Simulation summary

compound, symmetry, system, functional, remark, result
Al3Hf, "I4/mmm, No. 139", "free-standing (112) slab, 3.05 nm thick,, D0₂₂ (tI8) structure, thickness 13 atomic layers", r²SCAN, not checked against measurements, "formation energy per atom relative to the parent bulk crystal at 0 K 0.114 eV/atom; energy relative to bulk, normalised to the nominal surface area (T = 0 K) 1.64 J m-2"
a single Zn adatom at a close-packed step of Au(100), -, -, transition-state theory on r2SCAN+rVV10, "this method missed its lab check on barriers; the prefactor is assumed, and may be tenfold off", per-path rate constant for interlayer exchange down the step at 25 °C 39000 s⁻¹; per-path rate constant for interlayer exchange down the step at 100 °C 1.7e+06 s⁻¹; per-path rate constant for interlayer exchange down the step at 250 °C 1.2e+08 s⁻¹; per-path rate constant for interlayer exchange down the step at 400 °C 1.4e+09 s⁻¹
gaseous AlClBr, -, name: bromochloroaluminium, binary-encounter-Bethe (BEB) theory on Hartree-Fock orbitals with an ωB97M-V threshold, this method missed its lab check, peak total electron-impact ionisation cross-section 10.1 Å²
elementary step SiH2I2* → SiHI2* + H* on tetragonal WSi2(112) (Si termination) with N(CH3)2 pre-adsorbed at 4.0 per nm², -, A = 1.24 nm², harmonic transition-state theory on rev-vdW-DF2, "this method missed its lab check on clean surfaces' barriers; the barrier may be too low, as DFT didn't follow the whole path", "log₁₀ of the forward rate constant k_f (s⁻¹) at 200 °C 6.0; log₁₀ of the forward rate constant k_f (s⁻¹) at 300 °C 7.2; log₁₀ of the forward rate constant k_f (s⁻¹) at 400 °C 8.1; base-10 logarithm of the per-site reverse rate constant in s⁻¹ at 300 °C and unit coverages 4.4; log10 of the reactive uptake coefficient at 300 °C, excluding site blocking by the layer -6.6"